Calculated properties

intermetallic Mn₂PtAu (P4/mmm)
functional: DFT-PBE
maximum local moment m_max: 3.81 Bohr magnetons
μ0M: 0.00 T
magnitude of the spin polarization at the Fermi level: 0.0 %
lowest energy among non-FM spin configurations, referenced to FM: -187 meV per magnetic atom

CuNi3O4 (Pm-3m)
functional: DFT-r2SCAN
maximum local moment m_max: 1.58 Bohr magnetons
μ0M: 0.00 T
magnitude of the spin polarization at the Fermi level: 0.0 %
lowest energy among non-FM spin configurations, referenced to FM: -152 meV per magnetic atom

gadolinium magnesium hydride Gd₃MgH₈ (Pm-3m)
functional: DFT-r2SCAN
maximum local moment m_max: 6.94 Bohr magnetons
μ0M: 1.89 T
magnitude of the spin polarization at the Fermi level: 16 %
lowest energy among non-FM spin configurations, referenced to FM: 22 meV per magnetic atom

intermetallic LaRu₂Al (R-3m)
functional: DFT-r2SCAN
remark: the magnetic order is undecided
maximum local moment m_max: 0.75 Bohr magnetons
μ0M: 0.21 T
magnitude of the spin polarization at the Fermi level: 23 %
lowest energy among non-FM spin configurations, referenced to FM: 0.1 meV per magnetic atom

intermetallic V₂Be (I4/mmm)
functional: DFT-PBE
maximum local moment m_max: 0.19 Bohr magnetons
μ0M: 0.00 T
magnitude of the spin polarization at the Fermi level: 0.0 %
lowest energy among non-FM spin configurations, referenced to FM: -2 meV per magnetic atom

vanadium(III) oxyfluoride (Pmn2₁)
functional: r²SCAN+U
maximum local moment m_max: 1.52 Bohr magnetons
μ0M: 0.71 T
lowest energy among non-FM spin configurations, referenced to FM: 4 meV per magnetic atom

scandium cobalt boride ScCo₃B (Pm-3m)
functional: DFT-r2SCAN
remark: the magnetic order is undecided
maximum local moment m_max: 0.55 Bohr magnetons
μ0M: 0.23 T
magnitude of the spin polarization at the Fermi level: 71 %
lowest energy among non-FM spin configurations, referenced to FM: 1 meV per magnetic atom

lanthanum ytterbium antimonide La₂Yb₂Sb₃ (I4/mmm)
functional: DFT-r2SCAN
remark: the magnetic order is undecided
maximum local moment m_max: 0.16 Bohr magnetons
μ0M: 0.01 T
magnitude of the spin polarization at the Fermi level: 73 %
lowest energy among non-FM spin configurations, referenced to FM: 0.0 meV per magnetic atom

intermetallic YCd₂ (P6/mmm)
functional: DFT-r2SCAN
remark: the magnetic order is undecided
maximum local moment m_max: 0.12 Bohr magnetons
μ0M: 0.03 T
magnitude of the spin polarization at the Fermi level: 25 %
lowest energy among non-FM spin configurations, referenced to FM: 3 meV per magnetic atom

iron aluminum hydride Fe₃AlH (Pm-3m)
functional: DFT-r2SCAN
maximum local moment m_max: 2.36 Bohr magnetons
μ0M: 1.68 T
magnitude of the spin polarization at the Fermi level: 21 %
lowest energy among non-FM spin configurations, referenced to FM: 115.7 meV per magnetic atom

nickel(III) fluoride (C2/c)
functional: r²SCAN+U
maximum local moment m_max: 1.00 Bohr magnetons
μ0M: 0.27 T
magnitude of the spin polarization at the Fermi level: 100 %

ordered Zr₀.₅Ti₀.₅Ge (Cmcm)
functional: DFT-r2SCAN
maximum local moment m_max: 0.15 Bohr magnetons
μ0M: 0.03 T
magnitude of the spin polarization at the Fermi level: 5 %
lowest energy among non-FM spin configurations, referenced to FM: 5 meV per magnetic atom

yttrium nickel cobalt oxide Y₂NiCoO₆ (R-3)
functional: r²SCAN+U
maximum local moment m_max: 1.55 Bohr magnetons
μ0M: 0.33 T
lowest energy among non-FM spin configurations, referenced to FM: 39 meV per magnetic atom

strontium nickel oxide SrNiO₂ (Fd-3m)
functional: r²SCAN+U
maximum local moment m_max: 1.71 Bohr magnetons
μ0M: 0.47 T
lowest energy among non-FM spin configurations, referenced to FM: 2 meV per magnetic atom

terbium magnesium nickel hydride TbMgNi₄H₄ (Pmn2₁)
functional: DFT-r2SCAN
remark: 4f moments left out
maximum local moment m_max: 0.35 Bohr magnetons
μ0M: 0.00 T
magnitude of the spin polarization at the Fermi level: 0.0 %
lowest energy among non-FM spin configurations, referenced to FM: -8 meV per magnetic atom

lithium uranium fluoride Li₂UF₆ (P31m)
functional: r²SCAN+U
maximum local moment m_max: 1.68 Bohr magnetons
μ0M: 0.00 T
lowest energy among non-FM spin configurations, referenced to FM: -1 meV per magnetic atom

lithium scandium oxide LiSc₃O (Pm-3m)
functional: DFT-r2SCAN
maximum local moment m_max: 0.14 Bohr magnetons
μ0M: 0.14 T
magnitude of the spin polarization at the Fermi level: 46 %
lowest energy among non-FM spin configurations, referenced to FM: 5 meV per magnetic atom

CuO (P42/mmc)
functional: DFT-r2SCAN
maximum local moment m_max: 0.58 Bohr magnetons
μ0M: 0.00 T
lowest energy among non-FM spin configurations, referenced to FM: -39 meV per magnetic atom
lab value: CuO (phase not stated): ordered moment 0.68 μB (for Cu, very low temperature)

Zn2NiGeO5 (Cm)
functional: DFT-r2SCAN
remark: the magnetic order is undecided
maximum local moment m_max: 1.60 Bohr magnetons
μ0M: 0.25 T
lowest energy among non-FM spin configurations, referenced to FM: 0.0 meV per magnetic atom

BiFeS (P21/c)
functional: DFT-r2SCAN
maximum local moment m_max: 2.68 Bohr magnetons
μ0M: 0.00 T
magnitude of the spin polarization at the Fermi level: 0.0 %
lowest energy among non-FM spin configurations, referenced to FM: -48 meV per magnetic atom

ThAgHg (P63/mmc)
functional: DFT-r2SCAN
remark: the magnetic order is undecided
maximum local moment m_max: 0.12 Bohr magnetons
μ0M: 0.00 T
magnitude of the spin polarization at the Fermi level: 0.0 %
lowest energy among non-FM spin configurations, referenced to FM: -4 meV per magnetic atom

intermetallic Er₃Sc (Pm-3m)
functional: DFT-r2SCAN
remark: 4f moments left out
maximum local moment m_max: 0.49 Bohr magnetons
μ0M: 0.00 T
magnitude of the spin polarization at the Fermi level: 0.0 %
lowest energy among non-FM spin configurations, referenced to FM: -11 meV per magnetic atom

ordered MnGa₀.₅Al₀.₅ (I4/mmm)
functional: DFT-r2SCAN
maximum local moment m_max: 3.31 Bohr magnetons
μ0M: 0.00 T
magnitude of the spin polarization at the Fermi level: 0.0 %
lowest energy among non-FM spin configurations, referenced to FM: -47 meV per magnetic atom

vanadium manganese boride VMn₂B₄ (Immm)
functional: DFT-r2SCAN
maximum local moment m_max: 2.28 Bohr magnetons
μ0M: 0.93 T
magnitude of the spin polarization at the Fermi level: 20 %
lowest energy among non-FM spin configurations, referenced to FM: 60 meV per magnetic atom